## Cl₆ErInSr [P3̄1c, no. 163]
hybrid DFT (HSE06) results
remark: 4f levels left out
calculated VBM–CBM gap: 4.54 eV

## CrF₆Lu [Fm3̄m, no. 225]
r2SCAN+U results
mean atomic volume: 16.4 Å³/atom

## AuO₆Pd₂Zn [Cmmm, no. 65]
DFT (r2SCAN) results
minimum gold–oxygen bond distance d_min: 1.96 angstrom
minimum palladium–oxygen bond distance d_min: 2.03 angstrom
minimum zinc–oxygen bond distance d_min: 2.19 angstrom

## H₄NO₁₂P₃Zr₂ [R3c, no. 161]
DFT (r2SCAN) results
Vzz at the N nucleus: -0.63 ×10²¹ V/m²
(Vxx − Vyy)/Vzz at the N site: 0.00
magnitude of CQ(N): 0.311 MHz
position of the highest-frequency peak in the nitrogen NQR spectrum: 0.234 MHz
Vzz at the P nucleus: -0.59 ×10²¹ V/m²
(Vxx − Vyy)/Vzz at the P site: 0.43